HfNiGe2 (space group P4/nmm, No. 129), neutral hafnium on the nickel site (Hf_Ni), 32-atom cell, from the pure elements by r2SCAN+rVV10 => defect formation energy 1.1 eV
Pb3SSe2 (space group P-1), neutral Pb interstitial, 24-atom cell, from the pure elements by DFT-r2SCAN => defect formation energy 2.7 eV
Ti2ZrMoC4 (space group R3m, No. 160), neutral molybdenum on the zirconium site (Mo_Zr), 32-atom cell, from the pure elements by DFT-r2SCAN => defect formation energy 2.0 eV
Zr4SiC2 (space group P21/m), neutral Zr vacancy (4-fold site), 28-atom cell, from the pure elements by PET-OMat-S (machine-learned potential) => defect formation energy 5.4 eV
SnGeSi4N8 (space group Pm), neutral N vacancy (site 7 of 8), 28-atom cell, from the pure elements by DFT-r2SCAN => defect formation energy 1.9 eV
Pd4Cu3Ga (space group I4/mmm, No. 139), neutral palladium on the gallium site (Pd_Ga), 32-atom cell, from the pure elements by DFT-r2SCAN => defect formation energy 2.0 eV
half-Heusler GdNiBi, neutral native nickel interstitial (Ni_i), 24-atom cell, from the pure elements by SOGGA (remark: doubtful: it includes the strain energy of another functional's geometry) => defect formation energy 1.2 eV
ZrTiNb2N4 (space group P3m1), neutral N vacancy (next to 3 Nb and 3 Zr), 32-atom cell, from the pure elements by PET-OMat-S (machine-learned potential) => defect formation energy 2.8 eV
Sr2AgGa (space group P4/mmm, No. 123), neutral silver on the gallium site (Ag_Ga), 32-atom cell, from the pure elements by SevenNet-l3i5 (machine-learned potential) => defect formation energy 0.2 eV
PbZnS2 (space group P3m1, No. 156), neutral lead vacancy defect (v_Pb) (4-fold site), 32-atom cell, from the pure elements by r2SCAN+rVV10 => defect formation energy 2.5 eV
TaPdZn2 (space group P4/mmm, No. 123), neutral zinc on the tantalum site (Zn_Ta), 32-atom cell, from the pure elements by DFT-r2SCAN => defect formation energy 0.4 eV
BeCdHgTe3 (space group Cm), neutral Be vacancy, 36-atom cell, from the pure elements by DFT-PBEsol => defect formation energy 1.5 eV
Hf2TiGeO8 (space group P2/m), neutral O vacancy (next to 2 Ge and 1 Hf), 24-atom cell, from the pure elements by SevenNet-l3i5 (machine-learned potential) => defect formation energy 4.9 eV
CaCu2Sb2O4Se2 (space group I4/mmm, No. 139), neutral copper vacancy defect (v_Cu), 44-atom cell, from the pure elements by r2SCAN+D3(BJ)-ATM (remark: doubtful: it includes the strain energy of another functional's geometry) => defect formation energy 1.3 eV
PdNiIn4 (space group Fmmm, No. 69), neutral palladium vacancy defect (v_Pd), 24-atom cell, from the pure elements by DFT-HSE06 (remark: doubtful: it includes the strain energy of another functional's geometry) => defect formation energy 1.5 eV
Sr2Pt3Ga4Sn (space group P-4m2, No. 115), neutral platinum vacancy defect (v_Pt) (5-fold site), 30-atom cell, from the pure elements by DFT-HSE06 (remark: doubtful: it includes the strain energy of another functional's geometry) => defect formation energy 2.4 eV
AuHf (space group P4/nmm, No. 129), neutral hydrogen interstitial (H_i), 32-atom cell, from the pure elements by vdW-DF-cx (remark: doubtful: it includes the strain energy of another functional's geometry) => defect formation energy -0.9 eV
V2Mo7 (space group P-3m1, No. 164), neutral nitrogen interstitial (N_i), 36-atom cell, Mo-rich by r2SCAN+rVV10+SOC (remark: doubtful: it includes the strain energy of another functional's geometry) => defect formation energy -0.6 eV
Sc2Cu2Si3 (space group P21/m, No. 11), neutral copper on the scandium site (Cu_Sc) (9-fold site), 28-atom cell, from the pure elements by DFT-r2SCAN => defect formation energy 3.4 eV
Ti3TaNb2Ru6 (space group P-3m1, No. 164), neutral titanium vacancy defect (v_Ti) (site 2 of 2), 36-atom cell, from the pure elements by DFT-r2SCAN => defect formation energy 1.8 eV
BeInAlSe4 (space group I-4, No. 82), neutral beryllium vacancy defect (v_Be), 56-atom cell, from the pure elements by PET-MAD-S 1.6 (machine-learned potential) => defect formation energy 3.3 eV
In6NPSb4 (space group Pmm2), neutral In vacancy (next to 2 N), 24-atom cell, from the pure elements by SCAN+rVV10 (remark: doubtful: it includes the strain energy of another functional's geometry) => defect formation energy 2.4 eV
In5Ga2P3Sb4 (space group Cm, No. 8), neutral phosphorus vacancy defect (v_P) (site 2 of 3), 42-atom cell, from the pure elements by PET-OMat-S (machine-learned potential) => defect formation energy 1.7 eV
Zr3TaSi2 (space group Fmm2, No. 42), neutral tantalum vacancy defect (v_Ta), 36-atom cell, from the pure elements by DFT-PBEsol => defect formation energy 3.9 eV
Ni6InSn (space group P-6m2, No. 187), neutral nickel vacancy defect (v_Ni) (site 2 of 2), 24-atom cell, from the pure elements by DFT-r2SCAN => defect formation energy 0.8 eV
TaWMo5 (space group I4mm), neutral Mo vacancy (site 5 of 5), 35-atom cell, from the pure elements by r2SCAN+SOC (remark: doubtful: it includes the strain energy of another functional's geometry) => defect formation energy 3.7 eV
RbNaPtF6 (space group P312), neutral Ar interstitial, 27-atom cell, from the pure elements by DFT-HSE06 (remark: doubtful: it includes the strain energy of another functional's geometry) => defect formation energy 0.7 eV
TiS2 (space group I4/m, No. 87), neutral sulfur on the titanium site (S_Ti), 36-atom cell, Ti-rich by DFT (LDA) (remark: doubtful: it includes the strain energy of another functional's geometry) => defect formation energy 7.2 eV
Y2In3Al3N8 (space group P-4), neutral In-on-Al antisite (site 1 of 2), 32-atom cell, from the pure elements by DFT (LDA) (remark: doubtful: it includes the strain energy of another functional's geometry) => defect formation energy 3.0 eV
CaMg6In4 (space group P-6m2, No. 187), neutral magnesium vacancy defect (v_Mg) (11-fold site), 33-atom cell, from the pure elements by DFT-PBEsol (remark: doubtful: the cells may differ in a second way, such as a distortion that only some of them made, so their differences needn't come from the stated change) => defect formation energy 0.8 eV
Rh6PtGa (space group C2/m), neutral Ga vacancy, 32-atom cell, from the pure elements by PET-MAD-S 1.6 (machine-learned potential) => defect formation energy 3.1 eV
ordered W0.5Mo0.5Al5 (space group P312, No. 149), neutral tungsten on the aluminum site (W_Al) (site 2 of 5), 36-atom cell, from the pure elements by DFT-PBEsol => defect formation energy 1.0 eV